First-principles data

Within DFT (r2SCAN), HgZnAl6 [P4/mmm] (+2.4% biaxial strain in the (110) plane, other dimensions held) is found to have an average nearest-neighbour interatomic distance of 2.849 Å, a shortest bond length from Zn to its first coordination sphere of 2.843 Å and a largest Zn–ligand distance in the first coordination shell of 2.937 Å.

Within DFT (PBE), monoclinic RhSi [P2₁/c] (under biaxial strain of -1.5% in the (100) plane, other dimensions fixed) is found to have an average nearest-neighbour interatomic distance of 2.399 Å, a shortest bond length from Si to its first coordination sphere of 2.399 Å and a largest Si–ligand distance in the first coordination shell of 2.809 Å.

Pd3Ni5 [P2/m] (+0.75% shear strain between [100] and [010]) was studied in DFT (PBEsol), where its average nearest-neighbour interatomic distance equals 2.514 Å, its shortest bond length from Ni to its first coordination sphere equals 2.485 Å and its largest Ni–ligand distance in the first coordination shell equals 2.723 Å.

Na4AuCuP2 [C2/m] (+3% biaxial strain in the (100) plane, other dimensions held) was studied in DFT (PBE), where its average nearest-neighbour interatomic distance equals 2.663 Å, its shortest bond length from P to its first coordination sphere equals 2.252 Å and its largest P–ligand distance in the first coordination shell equals 2.418 Å.

Within DFT (PBE), trigonal ordered Ga₀.₅Al₀.₅N [P3m1] (under biaxial strain of -3.6% in the (0001) plane, other dimensions fixed) is found to have an average nearest-neighbour interatomic distance of 1.880 Å, a shortest bond length from Ga to its first coordination sphere of 1.900 Å and a largest Ga–ligand distance in the first coordination shell of 1.948 Å.

tetragonal Sn₅CdO₆ [P4mm] (keeping the Sn₅ZnO₆ lattice) was studied in r²SCAN+D3(BJ), where its average nearest-neighbour interatomic distance equals 2.203 Å and its ⟨d⟩ from the Cd site to its 4 NNs equals 2.202 Å.

Within DFT (PBEsol), TaNb2C3 [R32] (+3% uniaxial strain along [0001], other dimensions held) is found to have an average nearest-neighbour interatomic distance of 2.280 Å, a shortest bond length from Nb to its first coordination sphere of 2.280 Å and a largest Nb–ligand distance in the first coordination shell of 2.292 Å.

Within DFT (PBE), trigonal CuScO₂ [P3m1] (keeping the CuGaO₂ lattice) is found to have an average nearest-neighbour interatomic distance of 1.950 Å and a ⟨d⟩ from the Sc site to its 4 NNs of 1.987 Å.